First-principles data

Q: What does DFT-r2SCAN give for the recoil ejection of SiCl from the surface of Si(111) surface with every top-layer atom capped by a single Cl (kick 25° from the outward normal at a random open azimuth to the group SiCl as a whole, which has 3 Si-Si bonds to the surface and whose Si lies 2.06 Å below the highest atom, 1.15 nm² cell at 0 K) (remark: Bader's method divides the host's own bonds unreliably)?
A: The net Bader charge of the kicked silicon atom prior to recoil is 0.76 e and the average net atomic charge (Bader) per Si atom bonded to it before the recoil is applied is 0.01 e.